rev-vdW-DF2 predicts that the decomposition of adsorbed Ta(NH2)Cl to adsorbed Ta(NH)Cl and adsorbed H on the nitrogen-terminated (10-11) face of ε-TaN (remark: this method puts whole depositions too far uphill) has a reaction energy (each species adsorbed separately) of -0.98 eV.

HSE06 on r2SCAN geometries gives the antiphase boundary on (110) in CdTe (F-43m) (after sliding sideways from the ideal structure, under 2% compressive biaxial strain in the plane, repeated every 31 Å) (remark: not checked against measurements) a computed band gap narrowing of 0.576 eV, a valence band edge relative to the perfect crystal's of 0.333 eV, a conduction band edge relative to the perfect crystal's of -0.243 eV and a computed band gap without the fault of 1.485 eV.